First-principles data

We ran PBE0-D3(BJ)/SMD//B3LYP-D4 on rupture of the Si-O bond of Si(OH)2-O in cyclic Si(OH)2O(SiH2O)4 by H3PO4 with H3O⁺ in water, Si(OH)2O(SiH2O)4 serving as a cluster model of SiO2 (3 additional explicit water molecules, 1 M preassociated etchant, associative pathway) (remark: this method missed its lab check) and found that its Gibbs energy of the reactant complex relative to the separated reactants (25 °C) is 17.9 kJ/mol, its Gibbs energy of the first transition state relative to the separated reactants (Si-O forms, 25 °C) is 65.5 kJ/mol, its Gibbs energy of the first intermediate relative to the separated reactants (adduct, 25 °C) is 50.1 kJ/mol, its Gibbs energy of the second transition state relative to the separated reactants (H transfer, 25 °C) is 57.9 kJ/mol, its Gibbs energy of the second intermediate relative to the separated reactants (adduct, 25 °C) is 59.7 kJ/mol and its Gibbs energy of the product complex relative to the separated reactants (25 °C) is 26.4 kJ/mol.